First-principles data

At the r²SCAN level, SnSc₂S₅ [C2/m, no. 12] (temperature: 300) shows a κL along c at room temperature (r2SCAN-BTE) of 3.74 W/m-K.
According to r²SCAN+rVV10, LaTe [P63/mmc] has a net magnetic moment μ of 0.00 μB per atom.